N_O in MgO (Fm-3m) (charge +1, spin 1, about D3d symmetry, nucleus: N with 6 Mg at 2.22 Å, part of the defect and with the most spin) was studied in r2SCAN on HSE06 geometries, where its e²Qq/h (¹⁴N) equals -6.78 MHz and its site spin magnetisation (Voronoi-cell integration) equals 1.430 electrons.
Within r2SCAN+rVV10//rev-vdW-DF2, the reaction HCl* → Cl* + H* on Mo(110) precovered with 8.0 Cl per nm² (1.12 nm² cell) (remark: not checked against measurements; the layer rearranges into a higher form than its reference, and a lower one may exist) is found to have a ΔEr (each adsorbed species calculated separately) of -1.56 eV.